First-principles data

DFT-LDA predicts that Cu1 Ni2 Sn1 (space group #156) (-4.5% biaxial strain in (0001), no Poisson relaxation) has a density of states within about 0.4 eV of the Fermi energy of 0.531 states/eV per atom.

SCAN predicts that Ge3 Mo1 Si5 W3 (space group #8) (uniaxially strained by +0.8% along [001]) has a density of states within about 0.4 eV of the Fermi energy of 0.137 states/eV per atom.

LAK gives O4 Ta1 Ti1 (space group #31) (+2% biaxial strain in (100), no Poisson relaxation) a density of states within about 0.4 eV of the Fermi energy of 0.418 states/eV per atom, a spin polarisation near the Fermi level of 59.05 % and a largest single-site spin moment (m_max) of 0.583 Bohr magnetons.

DFT (PBE) predicts that Pd1 Pt3 Si4 (space group #26) (uniaxially strained by -1.5% along [100]) has a density of states within about 0.4 eV of the Fermi energy of 0.254 states/eV per atom.

DFT (r2SCAN) gives ordered W0.375Mo0.625N (space group #156) (uniaxially strained by +1.6% along [0001]) a density of states within about 0.4 eV of the Fermi energy of 0.358 states/eV per atom, a total energy per atom referenced to zero strain of 5.130 meV atom⁻¹ and a stress along the uniaxial loading direction (positive for tension) of 10.37 GPa.

DFT-LDA gives Cd1 Mn5 Se1 (space group #123) a density of states within about 0.4 eV of the Fermi energy of 0.914 states/eV per atom and a largest single-site spin moment (m_max) of 2.882 Bohr magnetons.

DFT-LDA predicts that ordered Ta5Ge1.5Si1.5 (space group #42) (uniaxially strained by +1.6% along [100]) has a density of states within about 0.4 eV of the Fermi energy of 0.381 states/eV per atom.

DFT (PBEsol) predicts that C5 Ti8 (space group #166) (+1.5% biaxial strain in (0001), no Poisson relaxation) has a density of states within about 0.4 eV of the Fermi energy of 0.499 states/eV per atom, a total energy per atom referenced to zero strain of 7.902 meV atom⁻¹ and a mean in-plane stress (negative in compression) of 6.725 GPa.

DFT-LDA gives Ba3 Mo2 O7 (space group #139) (constrained to the Ba3Zr2O7 lattice) a density of states within about 0.4 eV of the Fermi energy of 0.391 states/eV per atom.

DFT (r2SCAN) gives Au1 Ba1 La1 Si3 (space group #38) a density of states within about 0.4 eV of the Fermi energy of 0.414 states/eV per atom.

r2SCAN+rVV10 gives Mo1 Se8 Ta1 Ti2 (space group #25) a density of states within about 0.4 eV of the Fermi energy of 0.450 states/eV per atom.

DFT (PBEsol) predicts that Ge2 Nb1 Ti1 (space group #47) (constrained to the HfTiGe2 lattice) has a density of states within about 0.4 eV of the Fermi energy of 0.626 states/eV per atom.

DFT (PBE) gives Ge1 Si1 Ti1 (space group #3) (under 4 GPa pressure) a density of states within about 0.4 eV of the Fermi energy of 0.365 states/eV per atom.

MS2 predicts that TaNb2W3C5 (space group Cm) (+2% biaxial strain in the (010) plane) has a density of states within about 0.4 eV of the Fermi energy of 0.400 states/eV per atom.

r2SCAN+SOC predicts that orthorhombic molybdenum hemicarbide (under 7.5 GPa pressure) has a density of states within about 0.4 eV of the Fermi energy of 0.530 states/eV per atom.

TPSS predicts that HfTaAlC (space group P-6m2) has a density of states within about 0.4 eV of the Fermi energy of 0.298 states/eV per atom.

DFT (PBE) gives TiIr3O8 (space group C2/m) (at 2.5 GPa) a density of states within about 0.4 eV of the Fermi energy of 0.406 states/eV per atom.

rev-vdW-DF2 predicts that ordered As2Se0.5S0.5 (space group #156) has a density of states within about 0.4 eV of the Fermi energy of 0.387 states/eV per atom.

PBE+D3(BJ) gives B5 In1 N4 P2 (space group #38) (under 4.5 GPa pressure) a density of states within about 0.4 eV of the Fermi energy of 0.074 states/eV per atom.

WC gives trinickel boride (Ni3B) (space group #62) (under 12 GPa pressure) a density of states within about 0.4 eV of the Fermi energy of 0.840 states/eV per atom.

rVV10 gives tau-boride Ti2Co21B6 a density of states within about 0.4 eV of the Fermi energy of 1.068 states/eV per atom, a spin polarisation near the Fermi level of -41.53 % and a largest single-site spin moment (m_max) of 1.563 Bohr magnetons.

DFT-LDA gives Al10 Cu1 Pt4 (space group #139) (uniaxially strained by -2.4% along [110]) a density of states within about 0.4 eV of the Fermi energy of 0.365 states/eV per atom.

GFN1-xTB (tight binding) predicts that Nb1 Se8 W1 Zr2 (space group #156) (under 6 GPa pressure) has a density of states within about 0.4 eV of the Fermi energy of 0.642 states/eV per atom.

SCAN gives C1 N1 Ti2 (space group #156) a density of states within about 0.4 eV of the Fermi energy of 0.296 states/eV per atom.